Li16Ta2ON8 (R-3, #148), at 600 K; r2SCAN meta-GGA; κph ∥ a 2.8 W m-1 K-1; κL,b 2.8 W m-1 K-1; κL along c 2.8 W m-1 K-1
marcasite-type NiSe2 (Pnnm), at 300 K; r2SCAN meta-GGA; κph ∥ a 9.8 W m-1 K-1; κL,b 10 W m-1 K-1; κL along c 12 W m-1 K-1